Computed values

Q: What does DFT (PBEsol) give for the Zn-Sn compound Zn₃Sn (R3̄m)?
A: The Debye characteristic temperature from elastic data is 201.0 K.

Task: estimate the DFT (PBEsol) result for BeCdGe2As4 (I-4).
Answer: Debye characteristic temperature from elastic data 317.0 K

Q: What does DFT (PBEsol) give for the sodium beryllium arsenide NaBeAs (P4/nmm)?
A: The Debye characteristic temperature from elastic data is 391.4 K.

Q: What does DFT (PBEsol) give for the La-Pt-Ni-Al compound LaPtNiAl (R3m)?
A: The Debye characteristic temperature from elastic data is 244.7 K.

Task: estimate the DFT (PBEsol) result for the Mg-Mo-Ir compound MgMoIr₂ (P4/mmm).
Answer: Debye characteristic temperature from elastic data 395.1 K

Q: What does DFT (PBEsol) give for TiRhZn (C2/c)?
A: The Debye characteristic temperature from elastic data is 365.7 K.

Q: What does DFT (PBEsol) give for Sr2Mg2Zn2Si3Ge (C2)?
A: The Debye characteristic temperature from elastic data is 366.8 K.

Q: What does DFT (PBEsol) give for the thallium cadmium rhodium iodide TlCdRhI₆ (P312)?
A: The Debye characteristic temperature from elastic data is 104.6 K.

Q: What does PET-MAD-S 1.6 (machine-learned potential) give for the barium tin fluoride Ba₂SnF₈ (C2/m)?
A: The Debye characteristic temperature from elastic data is 222.6 K.

Task: estimate the DFT (PBEsol) result for Zr2VIn (P4/mmm).
Answer: Debye characteristic temperature from elastic data 277.0 K

Task: estimate the DFT (PBEsol) result for NaBO2 (Cc).
Answer: Debye characteristic temperature from elastic data 428.6 K

Q: What does DFT (PBEsol) give for Al₂CO (R3̄m)?
A: The Debye characteristic temperature from elastic data is 937.7 K.

Q: What does HISS give for the cadmium zinc telluride Cd₃ZnTe₄ (P3m1)?
A: The Debye characteristic temperature from elastic data is 180.8 K.

Q: What does DFT (PBEsol) give for Hf2CuPdAl2 (C2/m)?
A: The Debye characteristic temperature from elastic data is 371.7 K.

Q: What does DFT (PBEsol) give for the cesium platinum hydride Cs₂PtH₄ (I4/mmm)?
A: The Debye characteristic temperature from elastic data is 122.0 K.

Q: What does DFT (PBEsol) give for YCa2SbO6 (R3)?
A: The Debye characteristic temperature from elastic data is 530.5 K.

Task: estimate the r2SCAN meta-GGA result for the lanthanum scandium oxide LaScO₃ (P2₁/m).
Answer: Debye characteristic temperature from elastic data 414.6 K

Q: What does DFT (PBEsol) give for Be2SnSiP4 (I-4)?
A: The Debye characteristic temperature from elastic data is 527.4 K.

Q: What does DFT (PBEsol) give for the Hf-Zr-In-Ga compound HfZrInGa (P4mm)?
A: The Debye characteristic temperature from elastic data is 296.3 K.

Q: What does DFT (PBEsol) give for the vanadium rhenium phosphide VReP₂ (P3̄m1)?
A: The Debye characteristic temperature from elastic data is 548.2 K.

Task: estimate the DFT (PBEsol) result for La3Y3In3Mg2Al (Imm2).
Answer: Debye characteristic temperature from elastic data 250.7 K

Task: estimate the DFT (PBEsol) result for KCu3O2 (P-3m1).
Answer: Debye characteristic temperature from elastic data 161.6 K

Task: estimate the DFT (PBEsol) result for Sc₃PS₂ (Immm).
Answer: Debye characteristic temperature from elastic data 540.5 K

Task: estimate the DFT (PBEsol) result for the lithium indium gallium oxide Li₂InGaO₄ (I4̄).
Answer: Debye characteristic temperature from elastic data 394.3 K